[r²SCAN+rVV10] clean W(110), MoOCl4 adsorbed on a full inhibitor layer of acetic acid (bound by AcOH → C2H3O2* + ½ H2; 7.4 per nm²), 1.48 nm² supercell (remark: not checked against measurements; the adsorbed precursor is ionized, so this holds only at about one per cell): energy change on adsorption of the intact molecule (negative if bound) = -2.26 eV
[r²SCAN+rVV10] Cu2O(100) with 5.6 bridging OH/nm² (model of native copper oxide), bis(ethylcyclopentadienyl)ruthenium adsorbed on a full inhibitor layer of aniline (bound by aniline + OH* → C6H6N* + H2O; 4.2 per nm²), less one molecule per cell,, 1.43 nm² supercell (remark: not checked against measurements): energy change on adsorption of the intact molecule (negative if bound) = -0.81 eV
[optB88-vdW//r²SCAN+rVV10] clean TiN (100) facet, 1,3-diisopropylimidazol-2-ylidene adsorbed, 1.16 nm² supercell (remark: not checked against measurements; crowded by its periodic images): energy change on adsorption of the intact molecule (negative if bound) = -1.80 eV
[rev-vdW-DF2//r²SCAN+rVV10] amorphous Al2O3 surface bearing 7.2 OH groups per nm², 1,3-dimethylimidazol-2-ylidene adsorbed, 1.11 nm² supercell (remark: not checked against measurements; one patch of a glass that a learned potential made; the slab has a lower form): energy change on adsorption of the intact molecule (negative if bound) = -1.80 eV
[rev-vdW-DF2//r²SCAN+rVV10] clean Ru(0001), MoCl5 adsorbed on a full inhibitor layer of bis(dimethylamino)dimethylsilane (bound by SiMe2(NMe2)2 → SiC6H17N2* + ½ H2; 1.9 per nm²), 1.57 nm² supercell (remark: not checked against measurements; the adsorbed precursor is ionized, so this holds only at about one per cell): energy change on adsorption of the intact molecule (negative if bound) = -1.82 eV
[optB88-vdW//r²SCAN+rVV10] methyl-terminated amorphous SiO2 with residual OH (2.8 Si-CH3 and 1.4 OH per nm²), a model of SiOCH, H2 adsorbed on a full inhibitor layer of hexamethyldisilazane (bound by SiMe3(NHSiMe3) + H* → SiC3H9* + SiC3H11N; 0.7 per nm²), 1.45 nm² supercell (remark: r2SCAN+rVV10 missed its lab check on layers' densities and losses; one patch of a glass that a learned potential made; the slab may have a lower form): energy change on adsorption of the intact molecule (negative if bound) = -0.11 eV
[HSE06-D3(BJ)//r²SCAN+rVV10] amorphous TiO2 surface bearing 4.1 OH groups per nm², (dimethylamino)trimethylsilane adsorbed, 1.46 nm² supercell (remark: not checked against measurements; one patch of a glass that a learned potential made): energy change on adsorption of the intact molecule (negative if bound) = -1.28 eV
[optB88-vdW//r²SCAN+rVV10] clean Cu(111), tetrakis(tert-butoxo)hafnium adsorbed, 1.48 nm² supercell (remark: not checked against measurements): energy change on adsorption of the intact molecule (negative if bound) = -1.29 eV